compound; space group; system; functional; remark; result
paramontroseite VO2; Pnma; -; DFT-HSE06; -; largest spin moment on one atom 0.890 μB
GdGaO3; R-3c; on the lattice of GdAlO3; r2SCANh; -; largest spin moment on one atom 6.781 μB
CaFeOS; P21; -; HISS; -; largest spin moment on one atom 3.367 μB
CsEuS₂; No. 194; -; HISS; -; largest spin moment on one atom 6.035 μB
CsErS₂; No. 166; +2.4% biaxial (0001) strain at constant perpendicular cell length; DFT-r2SCAN; -; largest spin moment on one atom 2.786 μB
SrVF₆; No. 166; -1% isotropic strain within the (11-20) plane; DFT-PBEsol; -; "largest spin moment on one atom 0.812 μB; energy relative to the unstrained cell 0.655 meV/atom; mean in-plane stress, positive in tension -0.924 GPa"
VMnGa₂; No. 216; lattice parameters set to VMnAl₂ values; rSCAN; doubtful; largest spin moment on one atom 2.733 μB
BaFeZnF₆; No. 149; -; DFT-PBEsol; -; largest spin moment on one atom 3.518 μB